Computed values

crystal & case & functional & remark & result \\
\hline
a-InGaZnO (In:Ga:Zn = 5:1:3) & quenched structure 3, no defects & r²SCAN ΔSCF & such values missed their lab check; a learned potential made the glass & change in the mean binding-energy difference O 1s less In 3d (relative to crystalline In2O3) -0.01 eV; change in the mean binding-energy difference O 1s less Ga 2p (relative to crystalline β-Ga2O3) -0.25 eV; change in the mean binding-energy difference O 1s less Zn 2p (relative to crystalline ZnO) -0.39 eV \\
amorphous In-Ga-Zn oxide (In:Ga:Zn = 3:2:1) & defect-free, quenched sample 1 & LAK ΔSCF on r²SCAN geometries & such values missed their lab check; a learned potential made the glass & change in the mean binding-energy difference O 1s less In 3d (relative to crystalline In2O3) 0.13 eV; change in the mean binding-energy difference O 1s less Ga 2p (relative to crystalline β-Ga2O3) -0.39 eV; change in the mean binding-energy difference O 1s less Zn 2p (relative to crystalline ZnO) -0.35 eV \\
In-Zn-O in the amorphous phase (In:Zn at. ratio 1:3) & quenched structure 1, no defects & HSE06 ΔSCF on r²SCAN geometries & such values missed their lab check; a learned potential made the glass & change in the mean binding-energy difference O 1s less In 3d (relative to crystalline In2O3) -0.04 eV; change in the mean binding-energy difference O 1s less Zn 2p (relative to crystalline ZnO) -0.55 eV \\
amorphous-phase In$_2$O$_3$ & quenched structure 3, no defects & r²SCAN ΔSCF & such values missed their lab check; a learned potential made the glass & change in the mean binding-energy difference O 1s less In 3d (relative to crystalline In2O3) -0.07 eV \\
a-InGaZnO (In:Ga:Zn = 1:3:2) & quenched structure 5, no defects & LAK ΔSCF on r²SCAN geometries & such values missed their lab check; a learned potential made the glass & change in the mean binding-energy difference O 1s less In 3d (relative to crystalline In2O3) 0.25 eV; change in the mean binding-energy difference O 1s less Ga 2p (relative to crystalline β-Ga2O3) -0.18 eV; change in the mean binding-energy difference O 1s less Zn 2p (relative to crystalline ZnO) -0.30 eV \\
a-InGaZnO (In:Ga:Zn = 2:1:2) & defect-free & HSE06 ΔSCF on r²SCAN geometries & such values missed their lab check; a learned potential made the glass & change in the mean binding-energy difference O 1s less In 3d (relative to crystalline In2O3, highest of 4 quenched samples) 0.09 eV; scatter (1σ) of the change in the mean binding-energy difference O 1s less In 3d (over 4 quenched samples) 0.07 eV; change in the mean binding-energy difference O 1s less Zn 2p (relative to crystalline ZnO, mean over 4 quenched samples) -0.39 eV; change in the mean binding-energy difference O 1s less Zn 2p (relative to crystalline ZnO, lowest of 4 quenched samples) -0.46 eV; change in the mean binding-energy difference O 1s less Zn 2p (relative to crystalline ZnO, highest of 4 quenched samples) -0.31 eV; scatter (1σ) of the change in the mean binding-energy difference O 1s less Zn 2p (over 4 quenched samples) 0.07 eV \\
low-density a-InGaZnO$_4$ model with ρ = 5.53 g·cm⁻³ & quenched structure 7, no defects & HSE06 ΔSCF on r²SCAN geometries & such values missed their lab check; a learned potential made the glass & change in the mean binding-energy difference O 1s less In 3d (relative to crystalline In2O3) 0.00 eV; change in the mean binding-energy difference O 1s less Ga 2p (relative to crystalline β-Ga2O3) -0.32 eV; change in the mean binding-energy difference O 1s less Zn 2p (relative to crystalline ZnO) -0.36 eV \\
In-Ga-O in the amorphous phase (In:Ga at. ratio 3:1) & defect-free & HSE06 ΔSCF on r²SCAN geometries & such values missed their lab check; a learned potential made the glass & change in the mean binding-energy difference O 1s less In 3d (relative to crystalline In2O3, highest of 4 quenched samples) -0.01 eV; scatter (1σ) of the change in the mean binding-energy difference O 1s less In 3d (over 4 quenched samples) 0.04 eV \\
a-InGaZnO (In:Ga:Zn = 4:1:1) & defect-free & HSE06 ΔSCF on r²SCAN geometries & such values missed their lab check; a learned potential made the glass & change in the mean binding-energy difference O 1s less In 3d (relative to crystalline In2O3, highest of 4 quenched samples) 0.12 eV; scatter (1σ) of the change in the mean binding-energy difference O 1s less In 3d (over 4 quenched samples) 0.09 eV; change in the mean binding-energy difference O 1s less Zn 2p (relative to crystalline ZnO, mean over 4 quenched samples) -0.51 eV; change in the mean binding-energy difference O 1s less Zn 2p (relative to crystalline ZnO, lowest of 4 quenched samples) -0.63 eV; change in the mean binding-energy difference O 1s less Zn 2p (relative to crystalline ZnO, highest of 4 quenched samples) -0.44 eV; scatter (1σ) of the change in the mean binding-energy difference O 1s less Zn 2p (over 4 quenched samples) 0.08 eV \\
In-Ga-O in the amorphous phase (In:Ga at. ratio 1:1) & quenched structure 3, no defects & r²SCAN ΔSCF & such values missed their lab check; a learned potential made the glass & change in the mean binding-energy difference O 1s less In 3d (relative to crystalline In2O3) 0.01 eV; change in the mean binding-energy difference O 1s less Ga 2p (relative to crystalline β-Ga2O3) -0.18 eV \\
amorphous In-Ga-Zn oxide (In:Ga:Zn = 3:1:1) & defect-free, quenched sample 4 & r²SCAN ΔSCF & such values missed their lab check; a learned potential made the glass & change in the mean binding-energy difference O 1s less In 3d (relative to crystalline In2O3) 0.03 eV; change in the mean binding-energy difference O 1s less Ga 2p (relative to crystalline β-Ga2O3) -0.46 eV; change in the mean binding-energy difference O 1s less Zn 2p (relative to crystalline ZnO) -0.41 eV \\
In-Zn-O in the amorphous phase (In:Zn at. ratio 2:1) & quenched structure 2, no defects & HSE06 ΔSCF on r²SCAN geometries & such values missed their lab check; a learned potential made the glass & change in the mean binding-energy difference O 1s less In 3d (relative to crystalline In2O3) -0.15 eV; change in the mean binding-energy difference O 1s less Zn 2p (relative to crystalline ZnO) -0.46 eV \\
a-InGaZnO (In:Ga:Zn = 5:1:6) & defect-free & LAK ΔSCF on r²SCAN geometries & such values missed their lab check; a learned potential made the glass & change in the mean binding-energy difference O 1s less In 3d (relative to crystalline In2O3, highest of 4 quenched samples) -0.01 eV; scatter (1σ) of the change in the mean binding-energy difference O 1s less In 3d (over 4 quenched samples) 0.03 eV; change in the mean binding-energy difference O 1s less Zn 2p (relative to crystalline ZnO, mean over 4 quenched samples) -0.45 eV; change in the mean binding-energy difference O 1s less Zn 2p (relative to crystalline ZnO, lowest of 4 quenched samples) -0.50 eV; change in the mean binding-energy difference O 1s less Zn 2p (relative to crystalline ZnO, highest of 4 quenched samples) -0.36 eV; scatter (1σ) of the change in the mean binding-energy difference O 1s less Zn 2p (over 4 quenched samples) 0.06 eV \\
a-InGaZnO (In:Ga:Zn = 4:2:3) & quenched structure 1, no defects & LAK ΔSCF on r²SCAN geometries & such values missed their lab check; a learned potential made the glass & change in the mean binding-energy difference O 1s less In 3d (relative to crystalline In2O3) -0.04 eV; change in the mean binding-energy difference O 1s less Ga 2p (relative to crystalline β-Ga2O3) -0.35 eV; change in the mean binding-energy difference O 1s less Zn 2p (relative to crystalline ZnO) -0.25 eV \\
a-InGaZnO (In:Ga:Zn = 3:1:2) & defect-free & LAK ΔSCF on r²SCAN geometries & such values missed their lab check; a learned potential made the glass & change in the mean binding-energy difference O 1s less In 3d (relative to crystalline In2O3, highest of 7 quenched samples) 0.12 eV; scatter (1σ) of the change in the mean binding-energy difference O 1s less In 3d (over 7 quenched samples) 0.06 eV; change in the mean binding-energy difference O 1s less Zn 2p (relative to crystalline ZnO, mean over 7 quenched samples) -0.38 eV; change in the mean binding-energy difference O 1s less Zn 2p (relative to crystalline ZnO, lowest of 7 quenched samples) -0.46 eV; change in the mean binding-energy difference O 1s less Zn 2p (relative to crystalline ZnO, highest of 7 quenched samples) -0.25 eV; scatter (1σ) of the change in the mean binding-energy difference O 1s less Zn 2p (over 7 quenched samples) 0.08 eV \\
amorphous In-Zn oxide (In:Zn = 1:1) & defect-free, quenched sample 4 & LAK ΔSCF on r²SCAN geometries & such values missed their lab check; a learned potential made the glass & change in the mean binding-energy difference O 1s less In 3d (relative to crystalline In2O3) -0.09 eV; change in the mean binding-energy difference O 1s less Zn 2p (relative to crystalline ZnO) -0.58 eV \\
a-InGaZnO (In:Ga:Zn = 10:1:1) & quenched structure 3, no defects & LAK ΔSCF on r²SCAN geometries & such values missed their lab check; a learned potential made the glass & change in the mean binding-energy difference O 1s less In 3d (relative to crystalline In2O3) -0.07 eV; change in the mean binding-energy difference O 1s less Ga 2p (relative to crystalline β-Ga2O3) -0.33 eV; change in the mean binding-energy difference O 1s less Zn 2p (relative to crystalline ZnO) -0.31 eV \\
a-InGaZnO (In:Ga:Zn = 1:1:4) & quenched structure 3, no defects & LAK ΔSCF on r²SCAN geometries & such values missed their lab check; a learned potential made the glass & change in the mean binding-energy difference O 1s less In 3d (relative to crystalline In2O3) 0.16 eV; change in the mean binding-energy difference O 1s less Ga 2p (relative to crystalline β-Ga2O3) -0.17 eV; change in the mean binding-energy difference O 1s less Zn 2p (relative to crystalline ZnO) -0.13 eV \\
a-InGaZnO (In:Ga:Zn = 1:4:1) & quenched structure 1, no defects & LAK ΔSCF on r²SCAN geometries & such values missed their lab check; a learned potential made the glass & change in the mean binding-energy difference O 1s less In 3d (relative to crystalline In2O3) 0.29 eV; change in the mean binding-energy difference O 1s less Ga 2p (relative to crystalline β-Ga2O3) -0.10 eV; change in the mean binding-energy difference O 1s less Zn 2p (relative to crystalline ZnO) -0.35 eV \\
a-InGaZnO (In:Ga:Zn = 1:1:2) & quenched structure 3, no defects & r²SCAN ΔSCF & such values missed their lab check; a learned potential made the glass & change in the mean binding-energy difference O 1s less In 3d (relative to crystalline In2O3) 0.15 eV; change in the mean binding-energy difference O 1s less Ga 2p (relative to crystalline β-Ga2O3) -0.25 eV; change in the mean binding-energy difference O 1s less Zn 2p (relative to crystalline ZnO) -0.37 eV \\
a-InGaZnO (In:Ga:Zn = 1:3:6) & defect-free & r²SCAN ΔSCF & such values missed their lab check; a learned potential made the glass & change in the mean binding-energy difference O 1s less In 3d (relative to crystalline In2O3, highest of 4 quenched samples) 0.39 eV; scatter (1σ) of the change in the mean binding-energy difference O 1s less In 3d (over 4 quenched samples) 0.13 eV; change in the mean binding-energy difference O 1s less Zn 2p (relative to crystalline ZnO, mean over 4 quenched samples) -0.24 eV; change in the mean binding-energy difference O 1s less Zn 2p (relative to crystalline ZnO, lowest of 4 quenched samples) -0.25 eV; change in the mean binding-energy difference O 1s less Zn 2p (relative to crystalline ZnO, highest of 4 quenched samples) -0.22 eV; scatter (1σ) of the change in the mean binding-energy difference O 1s less Zn 2p (over 4 quenched samples) 0.01 eV \\
a-InGaZnO (In:Ga:Zn = 2:1:3) & quenched structure 2, no defects & LAK ΔSCF on r²SCAN geometries & such values missed their lab check; a learned potential made the glass & change in the mean binding-energy difference O 1s less In 3d (relative to crystalline In2O3) -0.01 eV; change in the mean binding-energy difference O 1s less Ga 2p (relative to crystalline β-Ga2O3) -0.36 eV; change in the mean binding-energy difference O 1s less Zn 2p (relative to crystalline ZnO) -0.32 eV \\
a-InGaZnO (In:Ga:Zn = 2:1:1) & quenched structure 7, no defects & HSE06 ΔSCF on r²SCAN geometries & such values missed their lab check; a learned potential made the glass & change in the mean binding-energy difference O 1s less In 3d (relative to crystalline In2O3) -0.05 eV; change in the mean binding-energy difference O 1s less Ga 2p (relative to crystalline β-Ga2O3) -0.38 eV; change in the mean binding-energy difference O 1s less Zn 2p (relative to crystalline ZnO) -0.37 eV \\
a-InGaZnO (In:Ga:Zn = 1:2:1) & quenched structure 1, no defects & HSE06 ΔSCF on r²SCAN geometries & such values missed their lab check; a learned potential made the glass & change in the mean binding-energy difference O 1s less In 3d (relative to crystalline In2O3) 0.18 eV; change in the mean binding-energy difference O 1s less Ga 2p (relative to crystalline β-Ga2O3) -0.21 eV; change in the mean binding-energy difference O 1s less Zn 2p (relative to crystalline ZnO) -0.18 eV \\